Computed values

B3LYP-D4/C-PCM with 12 explicit outer waters gives aqueous [Ce(HPO4)(H2PO4)(H2O)4] (pentagonal bipyramidal, doublet, ligand bound by 3 phosphoryl O, protonated at phosphoryl O ×3; ligand, in any protonation state: phosphate) an average bond distance between Ce and the phosphoryl O of the ligand of 2.469 Å, a mean Ce–O(H2O) bond length of 2.570 Å, a H-bond count with outer waters (solute as donor) of 7 and a H-bond count with outer waters (solute as acceptor) of 8.